Computed values

Within r2SCAN+U+rVV10, LaAg$_{2}$MnCl$_{8}$ in P-1 is found to have a silver 4d occupation number per atom of 9.9, an occupied Ag 4d band centre relative to the VBM of -1.61 eV, a lanthanum 5d occupation number per atom of 1.5, a lanthanum 4f occupation number per atom of 0.2, an occupied La 4f band centre relative to the VBM of -1.90 eV and a manganese 3d occupation number per atom of 5.1.